Computed values

r2SCAN run on ZrTaNbN (space group No. 129) finished: unit-cell parameter a = 3.321 Å, length of lattice vector c = 11.15 Å, volumetric mass density = 10.23 g/cm3, mean nearest-neighbor separation = 2.305 Å, mean nearest-neighbour distance of Nb = 2.809 Å, mean nearest-neighbour distance of Ta = 2.096 Å
SCAN run on YInAl6N8 (space group No. 6), neutral aluminum vacancy (site 2 of 6), 32-atom supercell, referenced to the pure elements (remark: doubtful: it includes the strain energy of another functional's geometry) finished: formation enthalpy = 8.20 eV
HSE06 run on NiV2F12 (space group No. 2) finished: net spin moment = 0.13 μB/atom
PBEsol run on α-gallium(III) nitride, tellurium-for-gallium substitution, 1 out of 18 finished: ΔE_sub = 6.34 eV